DFT results

Compound & Symmetry & Case & Theory & Remark & Result \\
\hline
GaAs & - & Si_Ga–N_As pair, lowest-energy structure taken separately for each charge & HSE06 hybrid DFT & - & lowest principal value of the elastic dipole tensor for q = -1, E_F = E_VBM (positive = expansive) -20.2 eV; P_2 (principal elastic dipole components ordered P_1 ≤ P_2 ≤ P_3, positive = expansive), q = -1, E_F = E_VBM -15.6 eV; P_max(q = -1, E_F = E_VBM), largest eigenvalue of the elastic dipole tensor (positive = expansion) 1.4 eV \\
rutile SnO2 & - & Ta_Sn–Al_Sn pair, lowest-energy structure taken separately for each charge & r2SCAN meta-GGA & not checked against measurements & algebraically smallest eigenvalue of P_ij, the elastic dipole tensor, in the 0 charge state (positive if the crystal expands) -18.6 eV; intermediate eigenvalue of the elastic dipole tensor in charge state 0 (positive for lattice expansion) -13.7 eV; largest principal value of the elastic dipole tensor in charge state 0 (positive for lattice expansion) -9.7 eV \\
GaN & - & S_N–Fe_Ga pair, lowest-energy structure taken separately for each charge & HSE06 hybrid DFT & not checked against measurements & lowest principal value of the elastic dipole tensor for q = +1, E_F = E_VBM (positive = expansive) 13.3 eV; P_2 (principal elastic dipole components ordered P_1 ≤ P_2 ≤ P_3, positive = expansive), q = +1, E_F = E_VBM 18.1 eV; P_max(q = +1, E_F = E_VBM), largest eigenvalue of the elastic dipole tensor (positive = expansion) 18.1 eV \\
hafnon (HfSiO4) & - & Ti_Hf–Si_Hf pair, lowest-energy structure taken separately for each charge & HSE06 hybrid DFT & the supercell may bias an open shell's anisotropy; not checked against measurements & lowest principal value of the elastic dipole tensor for q = -1, E_F = E_VBM (positive = expansive) -23.3 eV; P_2 (principal elastic dipole components ordered P_1 ≤ P_2 ≤ P_3, positive = expansive), q = -1, E_F = E_VBM -15.9 eV; P_max(q = -1, E_F = E_VBM), largest eigenvalue of the elastic dipole tensor (positive = expansion) 5.9 eV \\
HfO2 & Pca21 & C on O's site next to N on O's site, in its lowest form at each charge & r2SCAN meta-GGA & not checked against measurements & lowest principal value of the elastic dipole tensor for q = +3, E_F = E_VBM (positive = expansive) 2.6 eV; P_2 (principal elastic dipole components ordered P_1 ≤ P_2 ≤ P_3, positive = expansive), q = +3, E_F = E_VBM 11.9 eV; P_max(q = +3, E_F = E_VBM), largest eigenvalue of the elastic dipole tensor (positive = expansion) 14.4 eV \\
HfZrO4 & Pc, No. 7 & H_i–Ta_Hf pair, ordered alloy, lowest-energy configuration for each charge state & HSE06 hybrid DFT & not checked against measurements & algebraically smallest eigenvalue of P_ij, the elastic dipole tensor, in the 0 charge state (positive if the crystal expands) -4.2 eV; intermediate eigenvalue of the elastic dipole tensor in charge state 0 (positive for lattice expansion) -1.0 eV; largest principal value of the elastic dipole tensor in charge state 0 (positive for lattice expansion) 0.2 eV \\
zinc-blende GaP & F-43m & interstitial Ge, in the lowest form on its migration path & DFT (PBEsol) & a rival form or path lies close; not checked against measurements & algebraically smallest eigenvalue of P_ij, the elastic dipole tensor, in the 0 charge state (positive if the crystal expands) 5.6 eV; intermediate eigenvalue of the elastic dipole tensor in charge state 0 (positive for lattice expansion) 11.9 eV; largest principal value of the elastic dipole tensor in charge state 0 (positive for lattice expansion) 21.8 eV \\
C & Fd-3m, No. 227 & H_i–S_C pair, lowest-energy structure taken separately for each charge & HSE06 hybrid DFT & - & algebraically smallest eigenvalue of P_ij, the elastic dipole tensor, in the 0 charge state (positive if the crystal expands) 16.4 eV; intermediate eigenvalue of the elastic dipole tensor in charge state 0 (positive for lattice expansion) 24.6 eV; largest principal value of the elastic dipole tensor in charge state 0 (positive for lattice expansion) 49.8 eV \\
MgO & - & Li_Mg–B_Mg pair, lowest-energy structure taken separately for each charge & HSE06 hybrid DFT & not checked against measurements & algebraically smallest eigenvalue of P_ij, the elastic dipole tensor, in the 0 charge state (positive if the crystal expands) -2.9 eV; intermediate eigenvalue of the elastic dipole tensor in charge state 0 (positive for lattice expansion) -0.7 eV; largest principal value of the elastic dipole tensor in charge state 0 (positive for lattice expansion) 5.8 eV \\
α-Al2O3 & R-3c, No. 167 & Y_Al–Si_Al pair, lowest-energy structure taken separately for each charge & r2SCAN meta-GGA & not checked against measurements & lowest principal value of the elastic dipole tensor for q = +1, E_F = E_VBM (positive = expansive) 13.8 eV; P_2 (principal elastic dipole components ordered P_1 ≤ P_2 ≤ P_3, positive = expansive), q = +1, E_F = E_VBM 16.9 eV; P_max(q = +1, E_F = E_VBM), largest eigenvalue of the elastic dipole tensor (positive = expansion) 16.9 eV \\
ZnO & - & Vac_Zn–Ag_Zn pair, lowest-energy structure taken separately for each charge & DD-r²SCAN & not checked against measurements & lowest principal value of the elastic dipole tensor for q = -2, E_F = E_VBM (positive = expansive) 1.3 eV; P_2 (principal elastic dipole components ordered P_1 ≤ P_2 ≤ P_3, positive = expansive), q = -2, E_F = E_VBM 5.9 eV; P_max(q = -2, E_F = E_VBM), largest eigenvalue of the elastic dipole tensor (positive = expansion) 8.5 eV \\
Si & - & Sn_Si–Se_Si pair, lowest-energy structure taken separately for each charge & HSE06 hybrid DFT & - & algebraically smallest eigenvalue of P_ij, the elastic dipole tensor, in the 0 charge state (positive if the crystal expands) 5.8 eV; intermediate eigenvalue of the elastic dipole tensor in charge state 0 (positive for lattice expansion) 10.6 eV; largest principal value of the elastic dipole tensor in charge state 0 (positive for lattice expansion) 10.6 eV \\
AlN & - & S_N–C_N pair, lowest-energy structure taken separately for each charge & DD-r²SCAN & the pair may not be bound; not checked against measurements & lowest principal value of the elastic dipole tensor for q = +2, E_F = E_VBM (positive = expansive) 4.7 eV; P_2 (principal elastic dipole components ordered P_1 ≤ P_2 ≤ P_3, positive = expansive), q = +2, E_F = E_VBM 18.7 eV; P_max(q = +2, E_F = E_VBM), largest eigenvalue of the elastic dipole tensor (positive = expansion) 32.4 eV \\
α-quartz SiO2 & P3221, No. 154 & Mg_Si–Mg_Si pair, lowest-energy structure taken separately for each charge & DD-r²SCAN & the supercell may bias an open shell's anisotropy; depends on the cell's size; not checked against measurements & lowest principal value of the elastic dipole tensor for q = -1, E_F = E_VBM (positive = expansive) -3.1 eV; P_2 (principal elastic dipole components ordered P_1 ≤ P_2 ≤ P_3, positive = expansive), q = -1, E_F = E_VBM 7.2 eV; P_max(q = -1, E_F = E_VBM), largest eigenvalue of the elastic dipole tensor (positive = expansion) 14.5 eV \\
zircon-type ZrSiO4 & - & Y_Zr–P_Si pair, lowest-energy structure taken separately for each charge & r2SCAN meta-GGA & the pair may not be bound; not checked against measurements & lowest principal value of the elastic dipole tensor for q = -2, E_F = E_VBM (positive = expansive) 16.1 eV; P_2 (principal elastic dipole components ordered P_1 ≤ P_2 ≤ P_3, positive = expansive), q = -2, E_F = E_VBM 17.8 eV; P_max(q = -2, E_F = E_VBM), largest eigenvalue of the elastic dipole tensor (positive = expansion) 27.4 eV \\
CuAu-I ordered InGaAs2 & - & H_i–Zn_Ga pair, ordered alloy, lowest-energy configuration for each charge state & HSE06 hybrid DFT & not checked against measurements & algebraically smallest eigenvalue of P_ij, the elastic dipole tensor, in the 0 charge state (positive if the crystal expands) 3.5 eV; intermediate eigenvalue of the elastic dipole tensor in charge state 0 (positive for lattice expansion) 3.6 eV; largest principal value of the elastic dipole tensor in charge state 0 (positive for lattice expansion) 6.9 eV \\
4H-SiC & P63mc & F on C's site next to Ga on Si's site, in its lowest form at each charge & HSE06 hybrid DFT & not checked against measurements & algebraically smallest eigenvalue of P_ij, the elastic dipole tensor, in the 0 charge state (positive if the crystal expands) -1.2 eV; intermediate eigenvalue of the elastic dipole tensor in charge state 0 (positive for lattice expansion) 10.2 eV; largest principal value of the elastic dipole tensor in charge state 0 (positive for lattice expansion) 26.7 eV \\
InP & - & Ag_In, lowest-energy structure taken separately for each charge & r2SCAN meta-GGA & - & lowest principal value of the elastic dipole tensor for q = -1, E_F = E_VBM (positive = expansive) -5.4 eV; P_2 (principal elastic dipole components ordered P_1 ≤ P_2 ≤ P_3, positive = expansive), q = -1, E_F = E_VBM -1.2 eV; P_max(q = -1, E_F = E_VBM), largest eigenvalue of the elastic dipole tensor (positive = expansion) -1.2 eV \\
wurtzite BeO & - & Pd_i, ground-state configuration along the migration path & r2SCAN meta-GGA & not checked against measurements & algebraically smallest eigenvalue of P_ij, the elastic dipole tensor, in the 0 charge state (positive if the crystal expands) 25.0 eV; intermediate eigenvalue of the elastic dipole tensor in charge state 0 (positive for lattice expansion) 31.7 eV; largest principal value of the elastic dipole tensor in charge state 0 (positive for lattice expansion) 40.1 eV \\
zinc-blende ZnS & - & Vac_Zn–Vac_S pair, lowest-energy structure taken separately for each charge & HSE06 hybrid DFT & not checked against measurements & algebraically smallest eigenvalue of P_ij, the elastic dipole tensor, in the 0 charge state (positive if the crystal expands) 0.4 eV; intermediate eigenvalue of the elastic dipole tensor in charge state 0 (positive for lattice expansion) 3.1 eV; largest principal value of the elastic dipole tensor in charge state 0 (positive for lattice expansion) 3.1 eV \\
cubic Sc2O3 & Ia-3 & Al on Sc's site next to Zr on Sc's site, in its lowest form at each charge & r2SCAN meta-GGA & not checked against measurements & lowest principal value of the elastic dipole tensor for q = +1, E_F = E_VBM (positive = expansive) -8.0 eV; P_2 (principal elastic dipole components ordered P_1 ≤ P_2 ≤ P_3, positive = expansive), q = +1, E_F = E_VBM -7.7 eV; P_max(q = +1, E_F = E_VBM), largest eigenvalue of the elastic dipole tensor (positive = expansion) -6.6 eV \\
beta-Ga2O3 & C2/m & C on O's site next to Fe on Ga's site, in its lowest form at each charge & DD-r²SCAN & the supercell may bias an open shell's anisotropy; not checked against measurements & lowest principal value of the elastic dipole tensor for q = -1, E_F = E_VBM (positive = expansive) 4.1 eV; P_2 (principal elastic dipole components ordered P_1 ≤ P_2 ≤ P_3, positive = expansive), q = -1, E_F = E_VBM 9.5 eV; P_max(q = -1, E_F = E_VBM), largest eigenvalue of the elastic dipole tensor (positive = expansion) 12.1 eV \\
cubic In2O3 & - & W_In–Ga_In pair, lowest-energy structure taken separately for each charge & DD-r²SCAN & not checked against measurements & lowest principal value of the elastic dipole tensor for q = +3, E_F = E_VBM (positive = expansive) -9.3 eV; P_2 (principal elastic dipole components ordered P_1 ≤ P_2 ≤ P_3, positive = expansive), q = +3, E_F = E_VBM -8.6 eV; P_max(q = +3, E_F = E_VBM), largest eigenvalue of the elastic dipole tensor (positive = expansion) -7.5 eV \\
monoclinic ZrO2 & P21/c, No. 14 & Vac_O–Y_Zr pair, lowest-energy structure taken separately for each charge & r2SCAN meta-GGA & the supercell may bias an open shell's anisotropy; not checked against measurements & algebraically smallest eigenvalue of P_ij, the elastic dipole tensor, in the 0 charge state (positive if the crystal expands) 3.6 eV; intermediate eigenvalue of the elastic dipole tensor in charge state 0 (positive for lattice expansion) 4.0 eV; largest principal value of the elastic dipole tensor in charge state 0 (positive for lattice expansion) 7.7 eV \\